DFT results

Crystal & Space group & System & Method & Result \\
\hline
Sc2Mn2FeCo3C2 & Fmmm & - & PBEsol & polycrystalline Young's modulus (Hill) 267.0 GPa; maximum phonon frequency at Γ (simulation cell) 724.7 cm⁻¹; Poisson's ratio from the Hill-averaged bulk and shear moduli 0.291; polycrystalline P-wave velocity 7.111 km s⁻¹; transverse elastic wave velocity in the polycrystal 3.864 km s⁻¹; Debye temperature derived from elastic moduli 578.1 K \\
orthorhombic Fe$_{2}$PdAl$_{2}$B$_{2}$(100) & Cmmm, no. 65 & 5.8 Å film & r2SCAN & mean nearest-neighbour (NN) spacing 2.099 Å; separation of the film's two opposite outermost atomic planes 4.619 Å; minimum nearest-neighbour distance 1.733 Å \\
Ti6CoCu5 & Cmm2 & (010) surface, 19.4 Å film & r2SCAN+rVV10 & calculated band gap E$_{g}$ 0.00 eV \\
hexagonal Cd$_{3}$S$_{2}$Se(10$\bar{1}$0) & P6$_{3}$mc, no. 186 & 7.3 Å film & LDA & ionisation energy 5.98 eV \\